K3NpSb2Te6 (C2/m)
functional: r2SCAN+rVV10
nearest neighbours (Sb–Te): 3.09 Å
nearest neighbours (Np–Te): 3.17 Å
nearest neighbours (K–Te): 3.46 Å